DFT results

Formula  System  Functional  Remark  Quadrupole coupling C_Q of ¹⁷O [MHz]
InGaZnO$_{4}$ (amorphous, low density, 5.53 g/cm³)  O atom (bonded to 1 In, 1 Ga and 1 Zn; to 1 In, 1 Ga and 2 Zn without the defect; 2.73 Å from the defect) at an O vacancy (charge +2; the missing O was bonded to 2 In and 1 Ga; nearest metals In at 2.4 Å, In at 2.5 Å, Ga at 2.9 Å, Ga at 3.0 Å and Zn at 3.1 Å)  HSE06 on r2SCAN geometries  such values missed their lab check; a learned potential made the glass  4.99